DFT results

1. Ir_1 on Ag(110): r2SCAN+rVV10 (remark: this method missed its lab check on barriers; the adatom is metastable, as it's lower once it enters or rearranges the surface; functionals disagree on its spin) hopping diffusion barrier along the second easiest direction 1.889 eV, surface exchange barrier 0.220 eV
2. single Cu adatom on bare C54-TiSi2(001): r2SCAN+rVV10 (remark: this method missed its lab check on barriers; the search for paths was incomplete; a lower site may have been missed; the adatom is metastable, as it's lower once it enters or rearranges the surface; it may sink or react before it hops; a lower route may have been missed; the thin slab distorts; the surface is metastable, as it has a lower form) hopping diffusion barrier along the second easiest direction 1.433 eV